Simulation summary

Task: estimate the r²SCAN on HSE06 geometries result for Ag on Ti's site in rutile TiO2 (space group P42/mnm) (charge -2, spin 1/2, about C2h symmetry, nucleus: Ti with 6 O at 1.81 to 2.03 Å, 2.95 Å from the atom with the most spin, mean of 2 alike) (remark: not checked against measurements).
Answer: C_Q(⁴⁷Ti) 29.0 MHz